Simulation summary

GGA-PBEsol predicts that the (1 1 0) tetragonal intermetallic Ta₅Mn₄Fe surface [P4/mmm] (d_slab = 4.3 Å) has an avg. NN distance rNN of 2.433 Å, a slab thickness between the outermost nuclei of 2.203 Å and a minimum interatomic distance of 2.421 Å.